First-principles data

formula, space group, functional, mean atomic volume [A^3/atom]
ordered PdGa0.5Al0.5, P21, r²SCAN, 14.5
Gd3Rh4As4, Pmmm, r²SCAN, 18.9